First-principles data

| Crystal | Space group | System | Functional | V/N [Å³ per atom] |
|---|---|---|---|---|
| Ba$_{2}$ZrPbO$_{6}$ | Fm$\bar{3}$m | (111) in-plane biaxial strain of +0.75% | r2SCAN | 15 |
| AgCuIn$_{4}$ | I422 | - | PET-MAD-S 1.6 (machine-learned potential) | 21 |